First-principles data

Lu2RuRh [Fm-3m]
functional: DFT-r2SCAN
4d orbital population per Rh atom (occupied states): 8.3
occupied Rh 4d band center relative to the Fermi level: -2.37 eV